Computed values

With PET-OMat-S (machine-learned potential), we obtain for Cu$_{4}$Al [#87] a ΔH$_{f}$ of -0.15 eV/atom.
Calculations on the (110) surface of UAs [Pm-3m] (7.3 Å film) with PBEsol yield a magnetization M of 1.34 μ_B/atom.
With PBEsol, we obtain for ScTi$_{3}$(001) [#59] (film 15.7 angstroms in thickness) an E$_{surf}$ of 1.72 J/m².
With r2SCAN, we obtain for ordered Ta$_{0.6}$Nb$_{0.4}$W(110) [#10] (film 4.7 angstroms in thickness) a workfunction of 4.01 eV.
With PBEsol, we obtain for RbKCdO$_{2}$ [#107] a B$_{0}$ of 30 GPa.
With WC, we obtain for the (100) surface of LiSrBi [Pnma] (8.1 Å film) an ionization potential of 3.64 eV.
Calculations on the V$_{Hf}$ (q = 0) defect (site 2 of 3) in Hf$_{10}$Ge$_{7}$ [#162] (34-atom supercell) with r2SCAN yield an average outward displacement of the defect's nearest neighbors of -0.047 angstrom and a largest displacement magnitude among host-lattice atoms of 0.180 angstrom.
With MS-PBEl, we obtain for CoNi$_{3}$Cu$_{2}$Al$_{6}$ [#38] an electronic DOS in a window of about ±0.4 eV centered on the Fermi energy of 0.376 states/eV per atom.
With HSE06, we obtain for the Cd$_{Ga}$ defect in Sc$_{2}$RhGa$_{3}$ [#194] (substituted fraction x = 1/18) (remark: doubtful: the average over energy may be far from the value at the Fermi level itself, and can even change the other way) an electronic DOS in a window of about ±0.4 eV centered on the Fermi energy of 0.296 states/eV per atom.
Calculations on In substituting for Hf in HfTiTe4 [Imma] (1 in 4) with r2SCAN+SOC (remark: doubtful: it includes the strain energy of another functional's geometry) yield an energy of substitution of 2.27 eV.
With rigid-ion Morse (force field), we obtain for Ba$_{3}$Ti$_{2}$O$_{7}$ [#139] a mean atomic volume of 14.3 A^3/atom.
Calculations on a neutral Al-on-Ca antisite in Ca3AuAl3Ge2 [P31m] (27-atom cell) with r2SCAN yield an average outward displacement of the defect's nearest neighbors of -0.052 angstrom and a largest displacement magnitude among host-lattice atoms of 0.227 angstrom.
With DD-RSH-CAM, we obtain for Hf substituting for Fe (site 2 of 2) in FeSi2 [Cmce] (1 in 16) a calculated largest gap near E$_{F}$ of 0.896 eV and a calculated energy of the lowest unoccupied state relative to the highest occupied state of 0.896 eV. As measured, undoped FeSi2 (β, Cmce) has a band gap of 0.89 eV (direct, optical absorption).
With SevenNet-l3i5 (machine-learned potential), we obtain for Li$_{2}$Ba$_{2}$ThS$_{5}$(100) [#12] (film 12.0 angstroms in thickness) an E$_{surf}$ of 0.44 J/m².
Calculations on the V$_{Sr}$ (q = 0) defect in Sr$_{3}$RuO$_{6}$ [#148] (relative to the pure elements, supercell of 40 atoms) with r2SCAN+rVV10 (remark: doubtful: it includes the strain energy of another functional's geometry) yield a defect formation enthalpy ΔH$_{f}$ of 7.77 eV.
With r2SCAN, we obtain for Sr$_{2}$PtIn$_{6}$ [#164] a mean atomic volume of 26.2 A^3/atom.